DFT results

According to r²SCAN+rVV10, a slab of Pca2_1 Hf0.5Zr0.5O2(111) in contact on both sides with the (111) surface of short-circuited platinum electrodes (6 cation planes thick, ordered alloy, fcc Pt strained to fit the film, abrupt single-domain model, polarization counted from cubic fluorite, with 1/2 O removed and 1/2 N added for each outermost cation at its top interface, polarized away from the top interface, planes counted from the interface that the polarization points away from) (remark: not checked against measurements) has a layer-projected DOS at the Fermi energy, cation layer 1 of 0.040 per eV per cation, a layer-projected DOS at the Fermi energy, cation layer 2 of 0.0017 per eV per cation, a layer-projected DOS at the Fermi energy, cation layer 3 of 9.9e-05 per eV per cation, a layer-projected DOS at the Fermi energy, cation layer 4 of 0.00014 per eV per cation, a layer-projected DOS at the Fermi energy, cation layer 5 of 0.0025 per eV per cation and a layer-projected DOS at the Fermi energy, cation layer 6 of 0.032 per eV per cation.